Computed values

## Cu_6/ML-MoS2 (ML = monolayer), minimum-energy piled-up or vertical arrangement
r2SCAN+rVV10 results
shortest Cu-Cu distance in the cluster: 2.34 Å
minimum distance to surface S atoms: 2.22 Å
Bader net charge on the supported cluster (positive = electron-deficient): 0.85 e
net spin magnetization of the cluster by Hirshfeld partitioning: 0.0 Bohr magnetons
energy to detach the cluster from the support with its shape held frozen (positive if bound): 4.00 eV

## the reaction CH2C* → CHC* + H* on Mo(321)
r2SCAN+rVV10//rev-vdW-DF2 results
remark: not checked against measurements
reaction energy for separately adsorbed reactants and products: -0.80 eV

## *MoO(NH)Cl3 + *H → *MoO(NH)Cl2 + *HCl over Mo/N-terminated β-phase Mo2N(001)
RPBE//rev-vdW-DF2 results
remark: a much lower path may exist; only an estimate, as no saddle converged
reaction barrier referenced to the separately adsorbed reactants: 1.70 eV

## Al6Re [#63], V_Al–V_Re complex
r2SCAN meta-GGA results
remark: not checked against measurements; a lower path may exist; may depend on the cell's size; uses lower magnetic states in which it wasn't relaxed
a-axis migration volume: 1.1 Å3
ν_0 (Vineyard), a-axis hop: 360 THz
magnitude of the imaginary frequency at the saddle point for migration along a: 3.0 THz

## monoclinic HfO2, Mo(Hf), charge -2, spin 1, about C1 symmetry, nucleus: Mo with 6 O at 2.06 to 2.36 Å, part of the defect and with the most spin
r2SCAN on HSE06 geometries results
remark: this charge is never the stable one
integrated spin magnetization in the atom's Voronoi volume: 1.819 electrons

## Tc + Ir system (two neutral atoms in free space), spin-polarized (unrestricted), lowest state found
scalar-relativistic PBE0 results
remark: unlike r2SCAN's
number of unpaired electrons (n_α − n_β) at r = 0.35 Å: 2
number of unpaired electrons (n_α − n_β) at r = 0.45 Å: 4

## Mn + Ga system (two neutral atoms in free space), lowest-energy electronic solution found, vs. two non-interacting atoms
scalar-relativistic Hartree-Fock results
remark: not checked against measurements
V(r = 0.25 Å): 8263.6 eV
V(r = 0.3 Å): 5361.4 eV
V(r = 0.35 Å): 3680.0 eV
V(r = 0.4 Å): 2555.2 eV
V(r = 0.45 Å): 1756.4 eV
V(r = 0.5 Å): 1237.6 eV

## alpha-quartz SiO2 [P3221], B on Si's site next to a vacancy of O, charge 0, spin 1/2, about C1 symmetry, nucleus: O with 2 Si at 1.61 to 1.62 Å, 1.62 Å from the atom with the most spin, the higher in isotropic coupling's size of 2 such
r2SCAN on HSE06 geometries results
remark: in a test radical the isotropic part was over 25% off the all-electron value
isotropic hyperfine parameter a for ¹⁷O: -95.4 MHz
oxygen-17 anisotropic hyperfine constant b, defined by A∥ = a + 2b: -8.24 MHz

## CH2CCHCCH adsorbed on Al-terminated θ-CuAl2(001)
detailed balance with unit sticking on r2SCAN+rVV10//rev-vdW-DF2 results
remark: the same calculation in rev-vdW-DF2 missed its lab check on binding energies
log₁₀ of the desorption rate coefficient in s⁻¹ at 200 °C: -18.3
log₁₀ of the desorption rate coefficient in s⁻¹ at 300 °C: -11.6
log₁₀ of the desorption rate coefficient in s⁻¹ at 400 °C: -6.9

## polar Pca2₁ Hf0.5Zr0.5O2 containing Ni on 9.38% of cation sites together with compensating O-site vacancies on 4.69% of O sites, zero pressure, single Zr15Hf14Ni3O61 SQS realization, uniform (no nucleation or domain walls) switching through the tetragonal phase
HSE06 on r2SCAN+rVV10 geometries results
calculated energy band gap (at the transition state): 3.90 eV

## gas-phase MoFCl5 fragmenting into MoCl5 and atomic fluorine
r2SCAN-D4//ωB97X-D3(BJ) results
remark: not checked against measurements
bond cleavage energy at 0 K: 3.25 eV

## TaAs [I41md], free-standing 0.67 nm thick (112) film, 6 atomic layers, unlike faces with the top one Ta-terminated
PBEsol on rescaled r2SCAN geometries results
remark: functionals differ widely on its moments
largest atomic moment, m_max: 0.00 Bohr magnetons